MgGa2Te4 (I-4) / r²SCAN+rVV10 shifted to the HSE06 gap / refractive index at 589 nm (E ⊥ c): 3.18 / index of refraction along c at a wavelength of 589 nm: 3.23
Hf4C2AsTe (P-6m2) / r2SCAN / shear elastic modulus: 114 GPa / modulus of elasticity: 277 GPa / Poisson ratio: 0.22 / crystal density: 11.7 g/cm³ / inverse volume compressibility: 165 GPa / universal anisotropy index (5G_V/GR + KV/KR − 6): 0.12
Y3CoNi (C2/m) / r2SCAN / worst-axis resistivity scaling figure of merit ρ0 × λ: 62.1 ×10⁻¹⁶ Ω m²
K3Y3USe8 (R-3m) / r²SCAN+rVV10 / volume per atom: 30.5 Å³ per atom
Cu11V6O26 (P-1) / r2SCAN / energy offset ΔE to the next same-spin valence band: 0.00 eV
K2Pa(PO4)2 (P-3) / r2SCAN / EFG tensor eigenvalue Vzz for K: -2.64 ×10²¹ V/m² / EFG asymmetry parameter η at the K site: 0.00 / unsigned quadrupole coupling constant (QCC) of K: 3.85 MHz / highest-frequency K NQR line: 1.92 MHz / EFG tensor eigenvalue Vzz for P: -2.78 ×10²¹ V/m² / EFG asymmetry parameter η at the P site: 0.00
Sr2Ca6IrAu (Fm-3m) / r2SCAN / volume per atom: 38.1 Å³ per atom
pyrite-type PbO2 / r2SCAN / C11: 231 GPa / C12: 127 GPa / C44: 75.1 GPa
CaMn2O(PO4)2 (Pnma) / r²SCAN+U / volume per atom: 11.9 Å³ per atom
Mg4Pt2AlSi (P-6m2) / r2SCAN / imaginary dielectric function ε2 (interband only) at 0.5 eV: 6.0 / imaginary dielectric function ε2 (interband only) at 0.75 eV: 23 / imaginary dielectric function ε2 (interband only) at 1 eV: 15 / imaginary dielectric function ε2 (interband only) at 1.25 eV: 13 / imaginary dielectric function ε2 (interband only) at 1.5 eV: 13 / imaginary dielectric function ε2 (interband only) at 2 eV: 18
SrIn2(P2O7)2 (C2/c) / r2SCAN / mean Bader atomic volume of strontium: 17.1 Å^3 / mean Bader atomic volume of indium: 11.5 Å^3 / mean Bader atomic volume of phosphorus: 2.8 Å^3 / mean Bader atomic volume of oxygen: 15.6 Å^3
La3NiCu3 (C2/m) / r2SCAN / mean Bader atomic volume of lanthanum: 24.9 Å^3 / mean Bader atomic volume of nickel: 19.0 Å^3 / mean Bader atomic volume of copper: 21.8 Å^3